Computed values

Formula, Symmetry, System, Functional, Result
BaMg3Cd2, P6/mmm, "wavelength: 800, thickness: 10", DFT-PBEsol, chroma C* 2; share of sunlight that a flat surface absorbs 28 %; transmittance of daylight through a film 10 nm thick 27 %; width of the hyperbolic range of photon energy 0.00 eV; contrast of the reflectance between polarisations at 800 nm 2 points
LiSrBi2Br, P4/nmm, "wavelength: 633, thickness: 10", DFT-PBEsol, chroma C* 16; share of sunlight that a flat surface absorbs 35 %; transmittance of daylight through a film 10 nm thick 73 %; width of the hyperbolic range of photon energy 1.32 eV; contrast of the reflectance between polarisations at 633 nm 56 points